First-principles data

Compound	Symmetry	System	Functional	Substitution energy [eV]
Al3GaO6	Cm	H substituting for O (site 3 of 6), 1 in 24	SevenNet-0 (machine-learned potential)	4.88